| crystal | symmetry | system | method | remark | result |
|---|---|---|---|---|---|
| a-TiO₂ slab with 4.1 surface OH per nm² | - | reaction O-[C6H11]* + MoCl5 → O-MoCl4* + [C6H11]Cl at a full inhibitor layer of 3-hexyne (bound by hexyne + H* → C6H11*; 2.7 per nm²), surface cell area 1.46 nm², p = 10 Pa | transition-state theory on r2SCAN+rVV10 | not checked against measurements; an unconfirmed saddle; one patch of a glass that a learned potential made; the separated products may be too high; with estimated vibrations | log10 of the net turnover frequency in s⁻¹ at 250 °C, neglecting competing reactions -5.5; log10 of the net turnover frequency in s⁻¹ at 400 °C, neglecting competing reactions -4.6; log10 of the net turnover frequency in s⁻¹ at 550 °C, neglecting competing reactions -4.0 |
| substitutional F at a top-layer Si site of Ni/Si-terminated NiSi(010) | - | lattice parameters b < a < c, F moves off the lattice site on relaxation | rev-vdW-DF2 | metastable, as the impurity lies lower away from the site | h_F above the clean-surface top atomic plane 1.14 Å; Δr(F) relative to the lattice site 1.60 Å; F–Ni NN distance 1.93 Å; Bader charge of the fluorine atom -0.66 e; maximum atomic displacement d_max in the host 0.11 Å |
| gas-phase reaction Ni(guan)2 → Ni(guan) + guan | - | guan: N,N'-diisopropyl-2-dimethylamidoguanidinato | PBE0-D3(BJ) | not checked against measurements; a ground state's spin is unsure | bond dissociation enthalpy at 298 K 351.0 kJ mol⁻¹; entropy of reaction, ΔS_rxn (T = 298 K, P = 1 bar) 254 J/(mol K) |
| an O vacancy in amorphous In-Ga-Zn oxide (In:Ga:Zn = 1:2:1) | - | 171-atom sample no. 8 | HISS | a learned potential made the glass; not checked against measurements; corrected for the glass's own relaxation | energy of the conduction band minimum relative to the (+2/0) transition level, between each charge state's most favourable site 0.47 eV |
| WC | P-6m2 | Mn on W's site | r²SCAN | - | net Bader charge of manganese 0.90 e; magnetic moment on the Mn atom 0.0 μB; defect relaxation volume -4.2 Å³; shortest Mn-C interatomic distance 2.16 Å; shortest Mn-W interatomic distance 2.81 Å |
| dissociation of adsorbed N₂H₄ into adsorbed NH₂NH and H on NH-precovered Rh(111) (4.0 NH per nm²) | - | supercell area of 1.01 nm² | rev-vdW-DF2 | - | dTS(N-H), breaking bond 1.53 Å; imaginary frequency of the transition state (magnitude, rigid slab) 812 cm-1; net Bader charge on the adsorbate in the activated complex -0.02 e; ZPE correction to the forward barrier -0.21 eV |
| cubic diamond (C) | - | Cᵢ-Hᵢ associate, most stable configuration of each charge state | DD-r2SCAN | - | lowest diagonal component of the elastic dipole tensor in its principal axes, for charge state -1 and a Fermi level at the valence band edge (positive if it swells the crystal) 19.5 eV; intermediate principal value of the force dipole tensor (elastic dipole, positive for dilation of the crystal) in the -1 charge state, EF at the valence band top 22.1 eV; largest principal value of the elastic dipole tensor in charge state -1 with the Fermi level at the VBM (positive for lattice expansion) 72.9 eV |
| Pca2_1 Hf₀.₅Zr₀.₅O₂ (101) slab in vacuum (6 cation layers) | - | polarization along c, alternating Hf and Zr planes, 1×2 supercell, 1 O²⁻ moved from the negative to the positive surface per 74 Å² cell | r2SCAN+rVV10 | not checked against measurements | E_surf (mean of both faces) 2.0 J m-2; ΔE vs. bulk monoclinic (P21/c) 820.3 meV per cation; bulk energy of the parent phase with respect to monoclinic P21/c bulk 38.7 meV per cation; reaction energy per pair of charges placed on the surfaces, relative to the clean slab (negative if favourable) -0.945 eV; difference in vacuum energy level, positively poled face minus negatively poled face 0.58 eV; ionisation energy minus that of the adsorbate-free film (taken from the bulk valence band edge, mean of both sides) -0.19 eV |
| cubic AlIr | Pm3̄m, #221 | anti-phase boundary on the (112) plane, shift vector 1/2[111̄], laterally offset from the ideal fault structure | PBEsol on r2SCAN geometries | the same calculation in r2SCAN missed its lab check | fault energy per unit area 1043 mJ/m² |
| cubic Mo | Im3̄m, #229 | (12 5 5) free surface, miscut from (211), without reconstruction | GGA-PBEsol | not checked against measurements | E_surf 3.4 J m-2 |
| ferroelectric NbLiO₃ | R3c, #161 | P_Nb | r²SCAN | this charge state isn't settled | phosphorus Bader net charge at a total defect charge of -2 2.45 e |
| cubic Cu | Fm3̄m, #225 | Si-S complex formed by replacing two Cu atoms with one Si and one S, 108-site supercell, 3.09 Å apart, on lattice sites 2.53 Å apart, sharing no host neighbours | r²SCAN | - | excess relaxation volume of the pair over the two separated defects combined 1.4 Å³; greatest distance moved by a host atom 0.13 Å; net Bader charge of silicon 0.11 e; shortest Si-Cu interatomic distance 2.40 Å; off-center displacement of Si 0.17 Å; net Bader charge of sulfur -0.74 e |
| amorphous In-Ga oxide (In:Ga = 1:5) | - | Ga atom (bonded to 6 O; 3.61 Å from the defect) at an O vacancy (charge +2; the missing O was bonded to 1 In and 3 Ga; nearest metals In at 2.0 Å, Ga at 2.2 Å, Ga at 2.4 Å, Ga at 2.8 Å and Ga at 3.3 Å) | r²SCAN | such values missed their lab check; a learned potential made the glass; includes a lasting rearrangement of the glass | quadrupole interaction constant C_Q of the ⁷¹Ga nucleus 14.9 MHz; asymmetry parameter of the nuclear quadrupole interaction 0.48 |
| ZnF₂(110) | - | reaction Zn* + 2 F* + 2 Hhfac(g) → Zn vacancy + Zn(hfac)2(g) + 2 HF(g) at a top Zn atom (originally bonded to 5 F), 1.65 nm² supercell | HSE06-D3(BJ)//r2SCAN+rVV10 | r2SCAN+rVV10 missed its lab check on which materials etch; a structure isn't fully relaxed | overall reaction energy per atom removed 2.28 eV |
| reaction SnOBr(g) + e⁻ → SnBr⁻(g) + O(g) | - | - | PBE0-D3(BJ)//ωB97X-D3(BJ) | not checked against measurements | thermochemical reaction threshold ΔE(0 K) 1.90 eV |
| monoclinic AlCu | C2/m, #12 | substitutional H (H_Cu) in the off-centre configuration, Cu (2a) site, unit cell with β = 125° | RPBE + defect scattering theory | not checked against measurements | direction-averaged residual resistivity per atomic percent in the dilute limit 5.22 μΩ cm per at.% |